{"compound": "alpha-alumina", "system": "vacancy–Hf complex (Va_O–Hf_Al), net charge -3 e", "method": "r2SCAN", "remark": "such values missed their lab check", "initial-state O 1s core-level shift ΔEB with respect to the perfect crystal for the atom at 2.3 Å from the defect centre [eV]": -1.87, "O 1s binding energy shift from the defect-free crystal in the initial-state approximation, for one atom 2.4 Å from the defect centre (lower value of 2 site types at this distance) [eV]": -2.12, "initial-state ΔEB(O 1s) w.r.t. perfect crystal (one atom at r = 2.4 Å from defect center, higher-valued of 2 site types at this r) [eV]": -1.89, "initial-state O 1s core-level shift ΔEB with respect to the perfect crystal for the atom at 2.5 Å from the defect centre [eV]": -1.67, "initial-state O 1s core-level shift ΔEB with respect to the perfect crystal for the atom at 3.0 Å from the defect centre [eV]": -1.68, "initial-state O 1s core-level shift ΔEB with respect to the perfect crystal for the atom at 3.1 Å from the defect centre [eV]": -1.63}
{"compound": "monoclinic zirconia", "space_group": "P2₁/c", "system": "F–Sr complex (Fᵢ–Sr_Zr), net charge -3 e", "method": "r2SCAN", "remark": "such values missed their lab check", "initial-state O 1s core-level shift ΔEB with respect to the perfect crystal for the atom at 2.1 Å from the defect centre [eV]": -1.22, "initial-state O 1s core-level shift ΔEB with respect to the perfect crystal for the atom at 2.2 Å from the defect centre [eV]": -1.11, "O 1s binding energy shift from the defect-free crystal in the initial-state approximation, for one atom 2.7 Å from the defect centre (lower value of 2 site types at this distance) [eV]": -0.89, "initial-state ΔEB(O 1s) w.r.t. perfect crystal (one atom at r = 2.7 Å from defect center, higher-valued of 2 site types at this r) [eV]": -0.80, "initial-state O 1s core-level shift ΔEB with respect to the perfect crystal for the atom at 2.9 Å from the defect centre [eV]": -0.56, "initial-state O 1s core-level shift ΔEB with respect to the perfect crystal for the atom at 3.0 Å from the defect centre [eV]": -0.54}
{"compound": "monoclinic HfO2", "space_group": "P21/c", "system": "La on Hf's site next to interstitial Li, charge 0", "method": "r2SCAN", "remark": "such values missed their lab check", "O 1s binding energy shift from the defect-free crystal in the initial-state approximation, for one atom 4.3 Å from the defect centre (lower value of 2 site types at this distance) [eV]": -0.28, "initial-state ΔEB(O 1s) w.r.t. perfect crystal (one atom at r = 4.3 Å from defect center, higher-valued of 2 site types at this r) [eV]": 0.04, "initial-state O 1s core-level shift ΔEB with respect to the perfect crystal for the atom at 4.7 Å from the defect centre [eV]": 0.23}